Calculations on 4H-gallium arsenide with DD-r2SCANH with spin-orbit coupling yield a smallest vertical gap relative to the band gap Eg, both from DD-r2SCANH of 0.00 eV.
Calculations on defect chalcopyrite cadmium indium telluride with DD-r2SCANH with spin-orbit coupling yield a smallest vertical gap relative to the band gap Eg, both from DD-r2SCANH of 0.00 eV.
Calculations on Zn3Mg7O10 in No. 59 with DD-r2SCANH with spin-orbit coupling yield a smallest vertical gap relative to the band gap Eg, both from DD-r2SCANH of 0.11 eV.
With DD-r2SCANH with spin-orbit coupling, we obtain for Sn2LiF9 in No. 165 a smallest vertical gap relative to the band gap Eg, both from DD-r2SCANH of 0.00 eV.